First-principles data

compound; case; method; remark; ΔE‡ from the separately adsorbed reactants [eV]
the reaction N2H4* + Cl* → NH2NH* + HCl* on Ru(0001) precovered with 6.9 Cl per nm²; 1.02 nm² cell; r2SCAN+rVV10//rev-vdW-DF2; "the same calculation in rev-vdW-DF2 missed its lab check on clean surfaces' barriers; the barrier may be too high, as the path starts above the reactants' lowest state"; 1.72
reaction of adsorbed MoO2Cl2 with adsorbed H to give adsorbed MoO2Cl and adsorbed HCl on Mo(110) pre-covered with 5.3 H atoms per nm²; lateral cell area: 1.12 nm²; optB88-vdW//rev-vdW-DF2; "the same calculation in rev-vdW-DF2 missed its lab check on clean surfaces' barriers; it may split as it lands; only an estimate, as no saddle converged"; 2.96